We ran transition-state theory on r²SCAN+rVV10 (no better than guessing on published processes) on the initial uptake of MoCl5 after the inhibitor bis(dimethylamino)dimethylsilane (100 Pa; a full layer wherever it stays) on amorphous WO$_3$ (a proxy for native W oxide) versus amorphous SiO$_2$ at OH surface densities of 4.1 and 4.1 nm⁻² respectively (partial pressure of the precursor: 10 Pa) (remark: this method missed its lab check on sticking probabilities; first steps on ideal surfaces, not a film's selectivity; one patch of a glass that a learned potential made; the slab has a lower form; this approach missed its lab check on selectivity; uptake on oxidised W may be too high) and found that its decimal log of the ratio of uptake rates on oxidized W and on SiO$_2$ at 250 °C is 6.3.